Computed values

Within r2SCAN+rVV10, atomic H adsorbed on amorphous Si3N4 with 4.3 NH2 and 4.3 NH per nm² (at an adsorbate coverage of 0.86 per square nanometre) (remark: a self-trapped state could be lower; one small patch, and a learned potential made the glass; the surface is metastable, as it has a lower form) is found to have a nonlocal dispersion term of the adsorption energy of -0.11 eV, a zero-point energy change on adsorption of 0.31 eV and a highest harmonic wavenumber of the adsorbate of 2866 cm-1.